Computed values

We ran r2SCAN on WMoO6 in No. 160 ((0001)-plane biaxial strain: -0.5%) (remark: doubtful) and found that its harmonic average of the effective mass of holes over crystal directions is 1.668 m₀.
When AgAuZnSiS4 in I-4 (+2% biaxial strain in the (001) plane, other dimensions held) is calculated with optB88-vdW, the harmonic average of the effective mass of holes over crystal directions is 1.013 m₀.
When SnMg5Se4Te2 in No. 156 is calculated with PBEsol+D3, the harmonic average of the effective mass of holes over crystal directions is 1.759 m₀.
We ran PBEsol on Ruddlesden-Popper Ba2SnO4 (+2% [110] uniaxial strain) (remark: doubtful) and found that its harmonic average of the effective mass of holes over crystal directions is 1.766 m₀.